Task: estimate the r2SCAN meta-GGA result for rhombohedral Al8BC5 (space group R-3m, #166).
Answer: bulk modulus B0 160 GPa

Task: estimate the r2SCAN meta-GGA result for monoclinic Mo13O33 (space group C2, #5) (remark: the magnetic order is undecided).
Answer: magnetic moment per atom 0.01 μB per atom

Q: What does r2SCAN meta-GGA give for cubic Ru3Ir (space group Fm-3m, #225)?
A: The largest local moment is 1.40 μ_B, the saturation magnetization is 1.01 T, the magnitude of the spin polarization at the Fermi level is 17 % and the magnetic energy difference ΔE = E_other − EFM (lowest-energy other order) is 31 meV per magnetic atom.

Q: What does r2SCAN+rVV10 give for orthorhombic SrSn (space group Cmcm, #63)?
A: The bulk modulus B0 is 38 GPa.

Q: What does r2SCAN meta-GGA give for a dilute Ni solute in Zr3NbC4 (space group R-3m)?
A: The enthalpy of solution of Ni is 2.02 eV, the heat of solution of nickel at its solubility limit is 2.03 eV and the misfit volume of Ni is 8.4 Å3.

Q: What does r2SCAN meta-GGA give for trigonal TiTaAlC (space group P-3m1, #164)?
A: The volume is 14.1 Å3/atom.

Task: estimate the r2SCAN meta-GGA result for rhombohedral Ta2W5 (space group R-3m, #166).
Answer: root-mean-square Fermi speed ⟨v_F²⟩^(1/2) 8.14 10⁵ m/s, plasma frequency along the a axis 6.35 eV, Drude plasma frequency for E ∥ b 6.35 eV and unscreened plasma frequency along c 5.61 eV

Task: estimate the the study of adsorption in the RPA (on RPBE's orbitals and structures) result for hexagonal CaPd2Au3(0001) surface (space group P6/mmm, #191).
Answer: RPA site-preference energy of CO (top minus best other site) 0.09 eV

Task: estimate the r2SCAN meta-GGA result for He in an interstitial position in rhombohedral CuGe64 (space group R-3m, #166).
Answer: He binding energy (one added atom) -0.84 eV, effective volume of one added helium atom 4.5 Å3 and ΔM_tot of the cell on adding one He atom 0.00 μ_B

Q: What does r2SCAN meta-GGA give for orthorhombic ScMoN2 (space group Pnma, #62)?
A: The density is 6.58 g/cc, the energy of cohesion is 6.17 eV/atom and the total density of states (TDOS) at EF is 0.062 per eV per atom.

Q: What does r2SCAN meta-GGA give for LaCo2Ge2 (space group I4/mmm)?
A: The ΔEf is -0.54 eV/atom.

Q: What does HSEsol give for monoclinic Ca8Y7Bi8GaSe32 (space group Cm, #8)?
A: The volume is 27.9 Å3/atom.

Q: What does r2SCAN meta-GGA give for trigonal Li7In2 (space group P-3m1, #164)?
A: The volume is 18.4 Å3/atom.

Task: estimate the r2SCAN meta-GGA result for Be in an interstitial position in tetragonal MgRu2O6 (space group P42/mnm, #136).
Answer: effective volume of one added beryllium atom 3.5 Å3 and ΔM_tot of the cell on adding one Be atom 1.67 μ_B

Q: What does r2SCAN meta-GGA give for rhombohedral Zr2Zn3Ga(0001) surface (space group R-3m, #166)?
A: The non-dissociative CH4 adsorption energy with the r2SCAN functional is -0.26 eV.

Q: What does r2SCAN+rVV10 give for rhombohedral Zn3In2Se6 (space group R3, #146)?
A: The hydrogenic donor ionization energy ED is 19.3 meV, the aB* of a hydrogen-like donor is 36.5 Å and the effective static dielectric constant seen by a point charge is 10.2.

Task: estimate the GGA-PBEsol result for hexagonal LiCr2B6 (space group P6/mmm, #191).
Answer: bulk modulus B0 226 GPa

Task: estimate the r2SCAN+rVV10 result for wolframite-type indium orthovanadate(110) surface (space group P2/c, #13).
Answer: surface energy σ 1.17 J m⁻²

Task: estimate the r2SCAN meta-GGA result for a neutral In vacancy in InAlTe2 (space group I4/mcm).
Answer: change in total cell magnetization due to one vacancy 0.00 μ_B

Task: estimate the r2SCAN meta-GGA result for monoclinic HfZr5N6 (space group C2/m, #12).
Answer: density 8.30 g/cc, energy above the convex hull of competing phases 27 meV/atom, energy of cohesion 7.23 eV/atom and total density of states (TDOS) at EF 0.31 per eV per atom

Task: estimate the r2SCAN meta-GGA result for Ba4LaO4N (space group I4).
Answer: density 6.08 g/cc and energy of cohesion 5.31 eV/atom

Q: What does r2SCAN meta-GGA give for rhombohedral Sr3InCrO6 (space group R-3c, #167)?
A: The largest local moment is 2.40 μ_B, the saturation magnetization is 0.00 T and the magnetic energy difference ΔE = E_other − EFM (lowest-energy other order) is -7 meV per magnetic atom.

Q: What does GGA-PBEsol give for the (110) facet of tetragonal pentavanadium trisilicide (V5Si3) (space group I4/mcm, #140)?
A: The surface energy σ is 2.87 J m⁻².

Task: estimate the HSE06 hybrid DFT result for β-dibarium titanate.
Answer: theoretical smallest direct gap 5.87 eV

Task: estimate the r2SCAN+rVV10 result for a neutral missing Se atom in monoclinic AgCuHgSiSe4 (space group Pc, #7) (Se-rich regime).
Answer: E_form 1.83 eV

Task: estimate the r2SCAN+rVV10 result for trigonal Na2Ga4O7 (space group P-31m, #162).
Answer: ΔEf -2.06 eV/atom

Q: What does r2SCAN+U give for monoclinic NiMnV4O12 (space group C2, #5)?
A: The density is 3.47 g/cc and the energy above the convex hull of competing phases is 1 meV/atom.

Q: What does r2SCAN+U give for triclinic CaNi8Co3(PO4)8 (space group P1, #1)?
A: The ΔEf is -2.10 eV/atom.

Q: What does r2SCAN meta-GGA give for tetragonal ThPt2Si2 (space group P4/nmm, #129)?
A: The theoretical bandgap energy is 0.00 eV.

Q: What does the study of a defect (r2SCAN+rVV10, against HSE06's band edges, with one trapped carrier's self-interaction removed) give for substitutional Na on the Cd site in trigonal ordered Mg0.8Cd0.2Te (space group P3m1, #156)?
A: The mid-gap defect formation energy in the most favourable chemical-potential limit is 0.36 eV.

Task: estimate the HSE06 hybrid DFT result for CuGeAsSe (space group Pca21).
Answer: theoretical smallest direct gap 0.70 eV and theoretical band gap in the presence of spin-orbit coupling 0.64 eV

Task: estimate the r2SCAN+U result for cubic V3MoO6(111) surface (space group Ia-3, #206) (on: cation) (remark: with the H2O split).
Answer: adsorption energy of H2O at a cation site -1.57 eV and relative energy of adsorption ΔEad(H2O) − ΔEad(NH3) at a surface metal or metalloid ion -0.22 eV